Simulation summary

Calculations on the reaction MoO2(acac)2* + O* → MoO2(acac)* + CH3C(O)2CHC(CH3)O* on Mo(111) (acac: acetylacetonate) with harmonic transition-state theory on RPBE//rev-vdW-DF2 (remark: the saddle is only one stage's, and another may be higher; the barrier may be too low, as DFT didn't follow the whole path; DFT didn't follow the whole path) yield a log10 of the forward rate constant in s⁻¹ (200 °C, per site at unit coverages) of 1.4, a log10 of the forward rate constant in s⁻¹ (300 °C, per site at unit coverages) of 3.3, a log10 of the forward rate constant in s⁻¹ (400 °C, per site at unit coverages) of 4.7 and a log10 of the backward rate constant in s⁻¹ (300 °C, per site at unit coverages) of 0.6.
With harmonic transition-state theory on RPBE//rev-vdW-DF2, we obtain for the reaction COOH* → COH* + O* on Ru(10-15) a log10 of the forward rate constant in s⁻¹ (200 °C) of -1.7, a log10 of the forward rate constant in s⁻¹ (300 °C) of 0.8, a log10 of the forward rate constant in s⁻¹ (400 °C) of 2.5 and a log10 of the backward rate constant in s⁻¹ (300 °C, per site at unit coverages) of -2.1.
Calculations on H* + BCl* → B* + HCl* on Rh(111) with harmonic transition-state theory on RPBE//rev-vdW-DF2 yield a log10 of the forward rate constant in s⁻¹ (200 °C, per site at unit coverages) of -8.7, a log10 of the forward rate constant in s⁻¹ (300 °C, per site at unit coverages) of -4.9, a log10 of the forward rate constant in s⁻¹ (400 °C, per site at unit coverages) of -2.1 and a log10 of the backward rate constant in s⁻¹ (300 °C, per site at unit coverages) of 10.5.